Simulation summary

Formula, Symmetry, Theory, Remark, Maximum zone-center phonon frequency (no LO-TO splitting) [cm-1]
SrCa3Zn2, P4/mmm, PBEsol, without LO-TO splitting, 181
SrMoNiP2, "I-4m2, tetragonal", PET-OMat-S (machine-learned potential), without LO-TO splitting, 396
Sc2Ti2Sn2O, "I4/mmm, tetragonal", MACE-MPA-0 (machine-learned potential), without LO-TO splitting, 383
ScTa4Fe5, "P4/mmm, tetragonal", PBEsol, without LO-TO splitting, 282